First-principles data

We ran r²SCAN on Zr2Rh3Si in R-3m and found that its L* (CIELAB colour) is 81, its CIE a* is 0.00, its yellowness (b*) is 4 and its chroma in the CIE L*a*b* colour space is 4.
When Ti2Rh3Sn in P-3m1 is calculated with r²SCAN, the L* (CIELAB colour) is 74, the CIE a* is 1, the yellowness (b*) is -3 and the chroma in the CIE L*a*b* colour space is 3.